DFT results

formula; symmetry; case; theory; calculated electronic band gap [eV]
hexagonal GaTlSeTe; P-6m2; (0001)-plane biaxial strain: +3%, cell clamped out of plane; PBE+D3(BJ); 0.0
AlYO3; P3m1; at 4 GPa; GW (G0W0@PBE); 4.7
In4S3Se3; P2/m; +1.5% biaxial strain in the (001) plane; HSE06+D3(BJ)-ATM; 0.8
monoclinic HfSnSiO6; P2; uniaxially strained by -1.5% along [010]; GGA-PBEsol; 3.6
V2O5; -; freestanding sheet, uniaxial Δa/a0 = +3% at fixed transverse dimensions, with a the shortest lattice vector; HSE; 3.6
Al3NP2; C222; -2% uniaxial strain along [100]; PBE+D3; 0.0
trigonal FeMoPBi; P3m1; -; r²SCAN; 0.0
trigonal CdZnSeTe; P3m1; -; PBE0@PBE; 1.6
hexagonal InPGe; P63/mmc; -; GGA-PBEsol; 0.0
ZnLu2O4; I4/mmm; -; SCAN; 0.9
hexagonal SnCo2; P63/mmc; at a pressure of 6 GPa; r²SCAN; 0.0
ZnSiN2; P3m1; +1.2% biaxial strain in the (0001) plane; GW (G0W0@PBE); 1.6